- Sr2HfSnO6 (strontium hafnium tin oxide) in I4/m, #87, (100) surface plane, 11.3 Å film: RPBE ionization potential 5.58 eV
- ordered Sn0.75Ge0.25O2 in Immm, #71, In on the Sn site (site 1 of 2), 1 in 6: DFT-PBEsol lattice constant a 6.290 Å, lattice constant b 6.645 Å, lattice constant c 6.705 Å, mean distance from the doped site to its 6 nearest neighbours 2.127 Å, change in volume per atom 1.434 %
- TaSSe in P63mc, sheet, 1 layer: optB86b-vdW (remark: doubtful) work function 5.62 eV
- Cd2S2SeZn(100) slab in I-4m2, #119, 6.1 Å film: HSE06@PBE computed band gap 2.41 eV
- calcium digermanide(11-20) slab in P-3m1, #164, 18.3 Å film: LAK (remark: doubtful: it includes the strain energy of another functional's geometry) surface energy 0.66 J/m²
- MgCdZnO3 in P3m1, (11-20) surface, 10.1 Å film: DFT-PBE mean distance to the nearest neighbour 1.987 Å, distance between the film's outermost nuclei 9.047 Å, shortest distance between two atoms 1.881 Å
- ordered Zr0.5Ti0.5O2(100) slab in C2/m, #12, 6.1 Å film: DFT (LDA) (remark: doubtful: it includes the strain energy of another functional's geometry) surface energy 0.68 J/m²
- willemite-II silicon nitride in I-43d, #220, Ge on the N site, 1 in 16: DFT-PBEsol net spin moment of the cell 1 μB, largest spin moment on one atom 0.144 μB
- ordered SrHf0.5Ti0.5O3 in P4/mmm, #123: DFT-PBEsol energy of formation -3.36 eV per atom
- Ge2PbSi(11-20) slab in P3m1, #156, 4.1 Å film: optB88-vdW density of states within about 0.2 eV of the Fermi level 0.617 states/eV per atom
- BeFeNi2 in P4/mmm: SevenNet-0 (machine-learned potential) lowest optical phonon at the zone centre (negative if imaginary) 109.2 cm⁻¹
- ordered LiZnAs0.75P0.25 in P-43m, #215: PET-OMat-S (machine-learned potential) shear modulus (Hill average) 49.78 GPa, Young's modulus (Hill average) 118.9 GPa, highest zone-centre vibration of the computed cell 372.6 cm⁻¹, energy of mixing from LiZnP and LiZnAs in the F-43m structure 3.432 meV/atom, Poisson's ratio (Hill average) 0.194, longitudinal speed of sound in a polycrystal 5.473 km/s